Simulation summary

Compound; Space group; System; Method; Remark; Result
clean (010)-oriented NiSi surface (Pnma convention, b shorter than a and c); -; O atom (bonded to C, and to Si of the surface) of intact adsorbed CF3COOH, surface concentration Γ = 0.89 nm⁻²; PBEsol ΔSCF on r²SCAN+rVV10 geometries; "not checked against measurements; the thin slab distorts; the surface is metastable, as it has a lower form; at best metastable, as a reacted form is lower"; BE(O 1s) + Φ(adsorbate-free surface) − BE(O 1s, O bonded to C in CF3COOH gas) -2.75 eV
a-InGaZnO4 model prepared by cooling at 270 K/ps; -; "O atom (of a hydroxyl; neighbours Ga at 1.93 Å (which has 4 O), In at 2.35 Å (6 O); H at 0.975 Å; 0.97 Å from the defect) at interstitial H (charge +1; as a hydroxyl; nearest metals Ga at 2.4 Å, In at 2.6 Å, In at 2.8 Å, Zn at 2.9 Å and Ga at 3.1 Å)"; LAK ΔSCF on r²SCAN geometries; "a learned potential made the glass; without the cell's charged background, about 0.2 eV higher per unit of positive charge"; core-electron binding energy shift ΔCEBE of O 1s from the O mean in the defect-free film 2.13 eV
Al2O3 layer on the (001) surface of germanium; -; "O atom (bonded to 1 Ge at 1.72 Å and 1 Al at 1.78 Å with an angle of 164°; 1.4 Å into the amorphous Al2O3 from the interface) in a stack"; HSE06 ΔSCF; "atoms' shifts narrowly missed their lab check; one small model of the interface"; O 1s core-level shift with respect to the mean binding energy in the a-Al2O3 interior -0.88 eV
alpha-quartz silica; -; S_O–P_Si center, charge +1, atom: O with 1 P at 1.53 Å and 1 Si at 1.69 Å, 1.5 Å from the defect; HSE06 ΔSCF on r²SCAN geometries; such values missed their lab check; ΔEB(O 1s) relative to the perfect crystal 2.29 eV
N-incorporated SiO2 on Si(001); -; "O atom (bonded to 2 Si at 1.63 to 1.65 Å with an angle of 153°; 3.2 Å from the defect's centre; 0.9 Å into the amorphous SiO2 from the interface) at an N dangling bond (backed by two Si) with Se in place of the N (charge 0; 2.1 Å into the amorphous SiO2 from the interface) in a stack"; r²SCAN ΔSCF on HSE06 geometries; "atoms' shifts narrowly missed their lab check; one small model of the interface"; O 1s core-level shift (CLS) referenced to the same atom in the defect-free cell 0.12 eV
ZnO (zinc oxide); -; H_i–V_O center, charge +1, atom: O with 4 Zn at 1.91 to 2.02 Å, 3.2 Å from the defect; r²SCAN ΔSCF; "such values missed their lab check; the H fills the vacancy"; "ΔEB(O 1s) relative to the perfect crystal 0.59 eV; O 1s BE shift due to initial-state effects, relative to the perfect lattice 0.61 eV; ΔEB(O 1s) due to final-state effects (vs. the pristine host) -0.02 eV"
non-crystalline In-Ga oxide of metal composition In:Ga = 1:1; -; "O atom (neighbours Ga at 1.92 Å (which has 4 O), In at 2.12 Å (5 O), In at 2.15 Å (5 O); 2.53 Å from the defect) at an O vacancy (charge 0; the missing O was bonded to 3 Ga; nearest metals Ga at 1.5 Å, Ga at 1.7 Å, Ga at 2.5 Å, In at 3.0 Å and Ga at 3.3 Å)"; r²SCAN ΔSCF; "not checked against measurements; a learned potential made the glass"; core-electron binding energy shift ΔCEBE of O 1s from the O mean in the defect-free film -0.30 eV
pristine monoclinic ZrO2(-111); -; "O atom (in C5H7O2; bonded to C, and to Zr of the surface; one of 2 alike) of reacted acetylacetone (enol) (split into C5H7O2 (on Zr) and H (on O)), surface concentration Γ = 0.75 nm⁻²"; r²SCAN ΔSCF on r²SCAN+rVV10 geometries; "not checked against measurements; other products may be lower"; "chemical shift ΔEb of the O 1s photoelectron line against C-bonded O in acetylacetone vapour -0.64 eV; initial-state part of the O 1s shift (relative to O bonded to C in gaseous Hacac) 0.77 eV; final-state (screening) part of the O 1s shift (relative to O bonded to C in gaseous Hacac) -1.41 eV"
amorphous phase of In-Ga-Zn-O with 3:1:1 cation stoichiometry; -; "O atom (of a hydroxyl; neighbours In at 2.12 Å (which has 5 O), In at 2.31 Å (6 O); H at 0.979 Å; 0.98 Å from the defect) at interstitial H (charge +1; as a hydroxyl; nearest metals In at 2.5 Å, Ga at 2.6 Å, In at 2.7 Å, In at 2.7 Å and In at 2.8 Å)"; HSE06 ΔSCF on r²SCAN geometries; "a learned potential made the glass; without the cell's charged background, about 0.2 eV higher per unit of positive charge"; core-electron binding energy shift ΔCEBE of O 1s from the O mean in the defect-free film 1.44 eV
amorphous HfO2 between TiN(001) electrodes; -; "O atom (bonded to 3 Hf at 2.12 to 2.42 Å and 1 Ti at 2.14 Å; 2.5 Å from the defect's centre; 2.2 Å into the amorphous HfO2 from the electrode's outer plane) at an O vacancy (4.3 Å into the amorphous HfO2 from the electrode's outer plane) in a stack"; LAK ΔSCF on r²SCAN geometries; "atoms' shifts narrowly missed their lab check; one small model of the interface; the stack has a lower, rebuilt form"; O 1s core-level shift (CLS) referenced to the same atom in the defect-free cell 0.01 eV
La-doped HfO2/SiO2 on Si(001); -; "O atom (bonded to 1 Si at 1.62 Å, 1 Hf at 2.09 Å and 1 La at 2.65 Å; 0.2 Å into the amorphous HfO2 from the SiO2/HfO2 interface nearest the channel's upper face) in a stack"; PBEsol ΔSCF on HSE06 geometries; "atoms' shifts narrowly missed their lab check; one small model of the interface; includes this model's interface dipole"; "O 1s CLS (ref. mean BE inside a-SiO2 on the upper channel surface) -1.12 eV; initial-state component of the O 1s binding-energy shift, referenced to the average peak position inside the a-SiO2 on the channel's top surface -0.53 eV; final-state contribution to the O 1s core-level shift relative to the mean line inside the amorphous SiO2 on the upper face of the channel -0.59 eV"
non-crystalline Ga-Zn oxide of metal composition Ga:Zn = 1:2; -; "O atom (neighbours Ga at 1.85 Å (which has 4 O), Zn at 1.98 Å (4 O), Zn at 2.00 Å (4 O), Zn at 2.31 Å (4 O); 3.37 Å from the defect) at an O vacancy holding one H (charge +1; as H on metal; the missing O was bonded to 2 Ga and 1 Zn; nearest metals Ga at 1.8 Å, Zn at 1.9 Å, Zn at 2.5 Å, Ga at 3.2 Å and Zn at 3.6 Å)"; HSE06 ΔSCF on r²SCAN geometries; "not checked against measurements; a learned potential made the glass; includes a lasting rearrangement of the glass; without the cell's charged background, about 0.2 eV higher per unit of positive charge"; core-electron binding energy shift ΔCEBE of O 1s from the O mean in the defect-free film 0.53 eV
amorphous phase of In-Ga-Zn-O with 4:2:3 cation stoichiometry; -; O atom (neighbours Zn at 1.99 Å (which has 4 O), In at 2.20 Å (5 O), In at 2.21 Å (6 O), In at 2.28 Å (6 O)), defect-free quenched configuration #4; r²SCAN ΔSCF; "not checked against measurements; a learned potential made the glass"; core-electron binding energy shift ΔCEBE of O 1s from the O mean in the defect-free film -0.44 eV
amorphous In-Ga-Zn oxide (In:Ga:Zn = 1:1:2); -; "O atom (of a hydroxyl; neighbours Zn at 1.98 Å (which has 5 O), Zn at 2.05 Å (4 O), In at 2.33 Å (6 O); H at 1.002 Å; 1.0 Å from the defect) at interstitial H (charge +1; as a hydroxyl; nearest metals Zn at 2.2 Å, Zn at 2.4 Å, Zn at 2.5 Å, Ga at 2.5 Å and In at 2.7 Å)"; HSE06 ΔSCF on r²SCAN geometries; "a learned potential made the glass; without the cell's charged background, about 0.2 eV higher per unit of positive charge"; core-electron binding energy shift ΔCEBE of O 1s from the O mean in the defect-free film 1.38 eV
bilayer of a-Al2O3 on top of a-SiO2; -; "O atom (bonded to 1 Si at 1.60 Å and 1 Al at 1.71 Å with an angle of 119°; 3.6 Å from the defect's centre; 1.1 Å into the amorphous SiO2 from the interface) at interstitial H (charge -1; 1.5 Å into the amorphous Al2O3 from the interface) in a stack"; HSE06 ΔSCF; "atoms' shifts narrowly missed their lab check; one small model of the interface; includes this model's interface dipole"; oxygen 1s binding energy minus its average over the interior of the amorphous Al2O3 lacking the defect -0.67 eV
SiO2 on Si0.5Ge0.5(001) pseudomorphic to Si; -; "O atom (bonded to 2 Si at 1.62 to 1.65 Å with an angle of 134°; 3.0 Å from the defect's centre; 1.4 Å into the amorphous SiO2 from the interface) at a Si dangling bond (backed by two Si and one Ge, a centre of the Pb family) with B in place of the Si (charge 0; 1.2 Å into the Si0.5Ge0.5 from the interface) in a stack"; PBEsol ΔSCF on HSE06 geometries; "atoms' shifts narrowly missed their lab check; one small model of the interface; the alloy is an ordered stand-in"; "oxygen 1s binding energy minus its average over the interior of the amorphous SiO2 lacking the defect -0.93 eV; initial-state contribution to the O 1s core-level shift relative to the mean line position inside defect-free amorphous SiO2 -0.07 eV; ΔBE(O 1s), final-state component, w.r.t. avg. BE inside defect-free a-SiO2 -0.86 eV"
beta-Ga2O3 (010) (clean surface); -; "O atom (in C2H3O2; bonded to C, and to Ga of the surface; one of 2 alike) of reacted acetic acid (split into C2H3O2 (on Ga) and H (on O)), surface concentration Γ = 0.73 nm⁻²"; PBEsol ΔSCF on r²SCAN+rVV10 geometries; "not checked against measurements; the surface is metastable, as it has a lower form; other products may be lower"; O 1s CLS vs. C-bonded O in gas-phase AcOH 0.31 eV
non-crystalline In-Zn oxide of metal composition In:Zn = 2:1; -; "O atom (of a hydroxyl; neighbours Zn at 1.98 Å (which has 4 O), Zn at 2.15 Å (5 O), In at 2.30 Å (5 O); H at 0.968 Å; 0.97 Å from the defect) at interstitial H (charge -1; as a hydroxyl; nearest metals Zn at 2.3 Å, Zn at 2.5 Å, In at 2.7 Å, In at 2.9 Å and In at 2.9 Å)"; r²SCAN ΔSCF; "a learned potential made the glass; it may ionize in a larger cell; metals trap two of the electrons, and in HSE06 such forms are almost never as stable as charge +1; includes a lasting rearrangement of the glass; without the cell's charged background, about 0.2 eV higher per unit of positive charge"; core-electron binding energy shift ΔCEBE of O 1s from the O mean in the defect-free film 1.29 eV
non-crystalline In-Zn oxide of metal composition In:Zn = 1:3; -; "O atom (neighbours Zn at 1.97 Å (which has 4 O), Zn at 2.00 Å (4 O), Zn at 2.05 Å (4 O), Zn at 2.16 Å (4 O); 1.97 Å from the defect) at an O vacancy (charge +2; the missing O was bonded to 2 In and 2 Zn; nearest metals Zn at 1.8 Å, Zn at 2.4 Å, In at 2.6 Å, Zn at 2.6 Å and In at 2.7 Å)"; HSE06 ΔSCF on r²SCAN geometries; "not checked against measurements; a learned potential made the glass; without the cell's charged background, about 0.2 eV higher per unit of positive charge"; core-electron binding energy shift ΔCEBE of O 1s from the O mean in the defect-free film 0.63 eV
SiO2 on Si0.75Ge0.25(001) pseudomorphic to Si; -; "O atom (bonded to 2 Si at 1.61 to 1.67 Å with an angle of 137°; 2.8 Å from the defect's centre; 0.7 Å into the amorphous SiO2 from the interface) at interstitial H (charge -1; 3.3 Å into the amorphous SiO2 from the interface) in a stack"; PBEsol ΔSCF on HSE06 geometries; "atoms' shifts narrowly missed their lab check; one small model of the interface; the alloy is an ordered stand-in; a bond of the stack has broken"; "oxygen 1s binding energy minus its average over the interior of the amorphous SiO2 lacking the defect -1.53 eV; initial-state contribution to the O 1s core-level shift relative to the mean line position inside defect-free amorphous SiO2 -0.47 eV; ΔBE(O 1s), final-state component, w.r.t. avg. BE inside defect-free a-SiO2 -1.06 eV"
amorphous SiO2 on β-Ga2O3(010); -; "O atom (bonded to 2 Si at 1.59 to 1.61 Å with an angle of 156°; 1.6 Å into the amorphous SiO2 from the interface) in a stack"; HSE06 ΔSCF; "atoms' shifts narrowly missed their lab check; one small model of the interface; includes this model's interface dipole"; O 1s photoemission peak shift on the binding-energy scale, measured from the mean position inside the β-Ga2O3 1.25 eV
hexagonal La2O3; P-3m1; vacancy of La next to interstitial H, charge -2, atom: O with 3 La at 2.29 to 2.33 Å, 2.5 Å from the defect; HSE06 ΔSCF on r²SCAN geometries; such values missed their lab check; "O 1s BE shift referenced to the same crystallographic site in the pristine host -0.65 eV; O 1s binding energy minus its site-averaged value in the defect-free lattice -0.52 eV"
amorphous phase of In-Ga-Zn-O with 3:1:2 cation stoichiometry; -; O atom (neighbours Zn at 1.98 Å (which has 4 O), Zn at 2.08 Å (4 O), In at 2.14 Å (6 O), In at 2.16 Å (6 O)), defect-free quenched configuration #6; r²SCAN ΔSCF; "not checked against measurements; a learned potential made the glass"; core-electron binding energy shift ΔCEBE of O 1s from the O mean in the defect-free film -0.08 eV
clean (100)-oriented TiN surface; -; O atom (bonded to C, and to Ti of the surface) of intact adsorbed tBuCOOH, surface concentration Γ = 0.86 nm⁻²; PBEsol ΔSCF on r²SCAN+rVV10 geometries; "not checked against measurements; at best metastable, as a reacted form is lower; the hole is probably overscreened in this small cell"; core-level O 1s binding-energy shift (relative to O bonded to C in gaseous tBuCOOH, after adding the adsorbate-free surface's work function) -3.66 eV
a-Al2O3 with OH coverage of 7.2 nm⁻²; -; "O atom (bonded to C and Hf, and to Al of the surface; O-C 1.42 Å, O-Hf 2.33 Å, O-surface Al 1.85 Å) of intact adsorbed Hf(OMe)4, surface concentration Γ = 0.90 nm⁻²"; HSE06 ΔSCF on r²SCAN+rVV10 geometries; "not checked against measurements; one small patch, and a learned potential made the glass; the surface is metastable, as it has a lower form; partly dissociated, with a bond stretched by over 18%; a bond of the surface opens"; O 1s core-level shift (CLS) from the O with bonded neighbors C and Hf in an isolated Hf(OMe)4 molecule -0.30 eV
non-crystalline Ga-Zn oxide of metal composition Ga:Zn = 2:1; -; "O atom (neighbours Ga at 1.86 Å (which has 4 O), Ga at 1.91 Å (5 O), Ga at 1.98 Å (4 O); 2.23 Å from the defect) at an O vacancy holding one H (charge +1; as H on metal; the missing O was bonded to 3 Ga; nearest metals Ga at 1.8 Å, Ga at 2.0 Å, Ga at 2.3 Å, Zn at 3.2 Å and Ga at 3.3 Å)"; LAK ΔSCF on r²SCAN geometries; "not checked against measurements; a learned potential made the glass; without the cell's charged background, about 0.2 eV higher per unit of positive charge"; core-electron binding energy shift ΔCEBE of O 1s from the O mean in the defect-free film 0.63 eV
non-crystalline In-Ga oxide of metal composition In:Ga = 2:1; -; "O atom (neighbours Ga at 1.86 Å (which has 4 O), In at 2.04 Å (5 O), In at 2.13 Å (6 O); 3.12 Å from the defect) at an O vacancy holding one H (charge -1; as H on metal; the missing O was bonded to 2 In and 1 Ga; nearest metals In at 1.8 Å, In at 2.2 Å, Ga at 2.9 Å, Ga at 3.2 Å and Ga at 3.2 Å)"; r²SCAN ΔSCF; "not checked against measurements; a learned potential made the glass; it may ionize in a larger cell; metals trap two of the electrons, and in HSE06 such forms are almost never as stable as charge +1; without the cell's charged background, about 0.2 eV higher per unit of positive charge"; core-electron binding energy shift ΔCEBE of O 1s from the O mean in the defect-free film 0.05 eV
monoclinic hafnia; P21/c, #14; Si_Hf–Al_Hf center, charge -1, atom: O with 1 Si at 1.66 Å, 1 Al at 1.99 Å and 1 Hf at 2.15 Å, 1.7 Å from the defect; HSE06 ΔSCF on r²SCAN geometries; such values missed their lab check; "O 1s BE shift referenced to the same crystallographic site in the pristine host 0.67 eV; O 1s binding energy minus its site-averaged value in the defect-free lattice 0.41 eV"
non-crystalline In-Zn oxide of metal composition In:Zn = 1:5; -; O atom (neighbours Zn at 1.84 Å (which has 4 O), Zn at 1.96 Å (4 O), Zn at 2.00 Å (5 O), In at 2.54 Å (5 O)), defect-free quenched configuration #2; LAK ΔSCF on r²SCAN geometries; "not checked against measurements; a learned potential made the glass"; core-electron binding energy shift ΔCEBE of O 1s from the O mean in the defect-free film -0.27 eV
amorphous phase of In-Ga-Zn-O with 1:4:1 cation stoichiometry; -; "O atom (neighbours Ga at 1.87 Å (which has 4 O), Ga at 1.95 Å (4 O), Ga at 2.14 Å (5 O), Ga at 2.30 Å (6 O); 3.93 Å from the defect) at an O vacancy holding one H (charge +1; as H on metal; the missing O was bonded to 1 In and 2 Ga; nearest metals Ga at 1.9 Å, In at 2.5 Å, Ga at 2.9 Å, Ga at 2.9 Å and Ga at 3.3 Å)"; r²SCAN ΔSCF; "not checked against measurements; a learned potential made the glass; without the cell's charged background, about 0.2 eV higher per unit of positive charge"; core-electron binding energy shift ΔCEBE of O 1s from the O mean in the defect-free film 0.22 eV
bilayer of a-Al2O3 on top of a-InGa3Zn2O8; -; "O atom (bonded to 1 H at 0.98 Å, 1 Ga at 1.84 Å and 1 Zn at 1.99 Å; bonded to the added H; 1.7 Å into the amorphous InGa3Zn2O8 from the interface) at a Ga vacancy with added 2 H (charge -1; 2.4 Å into the amorphous InGa3Zn2O8 from the interface) in a stack"; PBEsol ΔSCF on HSE06 geometries; "atoms' shifts narrowly missed their lab check; one small model of the interface; includes a wider rearrangement of the stack"; "O 1s core-level shift (CLS) referenced to the same atom in the defect-free cell 0.60 eV; ΔEB^initial(O 1s) vs. the same atom without the defect 0.00 eV; final-state component of the O 1s CLS vs. the same atom in the defect-free cell 0.60 eV"
amorphous phase of In-Ga-Zn-O with 5:1:3 cation stoichiometry; -; "O atom (neighbours Ga at 1.84 Å (which has 4 O), In at 2.19 Å (6 O), In at 2.28 Å (6 O), Zn at 2.35 Å (5 O); 2.68 Å from the defect) at an O vacancy (charge +2; the missing O was bonded to 2 In and 1 Zn; nearest metals Zn at 2.2 Å, In at 2.3 Å, In at 2.7 Å, Zn at 3.2 Å and In at 3.3 Å)"; r²SCAN ΔSCF; "not checked against measurements; a learned potential made the glass; without the cell's charged background, about 0.2 eV higher per unit of positive charge"; core-electron binding energy shift ΔCEBE of O 1s from the O mean in the defect-free film 0.40 eV